Simulation summary

According to HSE06, arsenic on a lattice site complexed with zinc on a lattice site in c-silicon (charge 0, spin 1/2, about Cs symmetry, nucleus: Si with 3 Si at 2.33 to 2.36 Å and 1 Zn at 2.41 Å, with the most spin, mean of 2 alike) (remark: the isotropic part lacks core polarization) has a smallest-magnitude principal value of the ²⁹Si hyperfine tensor of -45.8 MHz, a ²⁹Si A-tensor principal component of second-largest magnitude of -47.1 MHz and a largest-magnitude principal value of the ²⁹Si hyperfine tensor of -118 MHz.